Ni1 Rh2 Si2 Y1 (space group Imma) by DFT (r2SCAN) → formation enthalpy -1.01 eV per atom
MoP2O7 (space group C2) by r2SCAN+U → ρ 3.71 g/cm³, energy relative to competing phases 20 meV per atom
Ba2 Ir3 O8(110) (space group C2/m) by DFT (r2SCAN) → γ_surf 0.80 J/m2
Bi14 O24 W1 (space group P1) by r2SCANh → calculated minimum direct band gap 3.93 eV, calculated band gap with SOC 3.54 eV, ρ 8.71 g/cm³, energy relative to competing phases 6 meV per atom
beryllium diphosphide (space group C2/c) by DFT (r2SCAN) → calculated band gap 1.06 eV
Ca2 Cu2 Ga1 (space group Immm) by DFT (r2SCAN) → shear elastic modulus 29 GPa, tensile modulus 74 GPa
C1 Te1 Y2(10-12) (space group P6_3/mmc) by r2SCAN+rVV10 → WF 2.82 eV
cubic pyrochlore scandium pyrogermanate by hybrid DFT (HSE06) → calculated minimum direct band gap 5.71 eV, calculated band gap with SOC 5.60 eV
Cu1 Sb3 Sn2(13-1) (space group Cc) by r2SCAN+rVV10 → γ_surf 0.62 J/m2
Al5 Co6 Si1 (space group Cmmm) by r2SCAN+DMFT at 600 K with a fixed double counting, paramagnetic, with an assumed rate for phonons (remark: with mostly assumed scattering) → ρ(T = 600 K) calculated within DMFT 44 μΩ cm, DMFT Seebeck coefficient at 600 K -1.7 uV/K
antiperovskite Sr3GeO (space group Pnma) by hybrid DFT (HSE06) → calculated band gap 0.75 eV
Pd5Te6 (space group C2/m), (130) surface by r2SCAN+rVV10 (remark: perhaps lowered by a distortion) → γ_surf 0.53 J/m2
As2 Be2 Ca1 (space group P-3m1) by DD-r2SCANH with spin-orbit coupling → calculated band gap 1.35 eV
La4Ga6O15 (space group Ima2) by DD-r2SCANH with spin-orbit coupling → calculated band gap 5.90 eV
GeSi7O16 (space group Immm) by AMSET without the carriers' screening of phonons (r2SCAN's bands fitted to HSE06's, with spin-orbit coupling) → fraction of electron scattering due to polar phonons in the pure crystal at 900 K 93 %, thermoelectric power factor (PF) anisotropy ratio, best/worst axis, with electron doping optimised for the best axis (AMSET, T = 900 K) 3.0, n-type PF_max at 900 K (AMSET, best axis) 2.6 μW/(cm K²), electrical conductivity σ calculated with AMSET for 10¹⁹ cm⁻³ electron doping at 900 K 12 S/cm, electron mobility at n = 10¹⁹ cm⁻³ and 900 K (AMSET) 8 cm²/(V s)
Bi2 Pb1 Te4 (space group R-3m) by HSE06+D3 → net magnetic moment μ 0.00 Bohr magnetons per atom
Cs2 Sn1 Te5 (space group I4/mcm) by r2SCAN+rVV10 → κL along a at 300 K (BTE, r2SCAN) 0.45 W/(m K), phonon thermal conductivity along b at 300 K from r²SCAN Boltzmann transport calculations 0.45 W/(m K), lattice thermal conductivity κL in the c direction at 300 K from the phonon BTE with the r2SCAN functional 0.86 W/(m K), phonon MFP at 50% of cumulative κL at 300 K from the Boltzmann transport equation with r2SCAN 9.6 nm, mean κ_lat at 300 K with no phonon–isotope scattering (r2SCAN phonon BTE) 0.59 W/(m K), proportion of heat-carrying phonon scattering due to four-phonon interactions in an r2SCAN BTE calculation at 300 K 12.6 %
LaGeBi (space group Cmcm), pair: Bi Ge by a learned potential, in random cells that it relaxed and DFT didn't → MLFF-predicted energy of ordering for MLFF-relaxed structures not relaxed in DFT 80 meV per atom
barium zinc fluoride (space group Cmc2_1) by r2SCAN+rVV10 → ρ 5.33 g/cm³, energy relative to competing phases 7 meV per atom, E_coh per atom 4.69 eV per atom
C3 Nb2 Zr2 (space group C2/m) by r2SCAN+rVV10 → net magnetic moment μ 0.00 Bohr magnetons per atom
Ge1 S4 Zn2 (space group I-42m), temperature: 300, mass of: S, mass: 79.0 by Boltzmann equation in r2SCAN+rVV10, with S's mass set to 79 → κl,avg (300 K, BTE, r2SCAN, mass of one element modified) 9.03 W/(m K), largest principal value of the r2SCAN BTE lattice thermal conductivity tensor at 300 K with the mass of one element artificially altered 12.65 W/(m K), lattice thermal conductivity along the least conductive direction at 300 K (BTE, r2SCAN, one element's atomic mass modified) 7.22 W/(m K), lattice thermal conductivity anisotropy κ_max/κ_min at 300 K with one element's mass changed (BTE, r2SCAN) 1.75, r2SCAN BTE isotope-pure κph at T = 300 K, averaged over directions, with one element assigned a different mass 9.24 W/(m K), mean fractional linewidth ⟨Γ/ω⟩ at T = 300 K from the phonon BTE (r2SCAN, one element assigned a different mass) 0.84 %
Bi1 Sb1 Te3 (space group P2_1/m), temperature: 600, bands: hse06, carriers: electrons, doping: 19 by perturbation theory (r2SCAN) → high-frequency dielectric constant used as input to AMSET 28.7
Nd2 O7 Pt2 (space group Fd-3m), temperature: 300, mass of: Pt, mass: 72.6 by Boltzmann equation in the hybrid HSE06, with Pt's mass set to 72.6 → off-diagonal share of the phonon thermal conductivity at 300 K in an HSE06 BTE calculation with the mass of one atomic species changed 5.36 %, HSE06-BTE ratio of four-phonon to total scattering for heat-conducting modes at T = 300 K, with the mass of one atomic species altered 13.5 %, Λ50% of κL accumulation (300 K, BTE, HSE06, one element's mass changed) 128.7 nm, lattice thermal conductivity along the a axis at 300 K from the Boltzmann transport equation using HSE06, with the mass of one element altered 11.55 W/(m K), b-axis lattice thermal conductivity κ_lat at 300 K with mass substitution on one element (HSE06, phonon BTE) 11.55 W/(m K), HSE06 phonon thermal conductivity in the c direction at 300 K from the Boltzmann transport equation with the mass of one atomic species changed 11.55 W/(m K)
lakargiite (calcium zirconate) by DFT (r2SCAN) (remark: without LO-TO splitting) → ω_max(Γ) 770 cm-1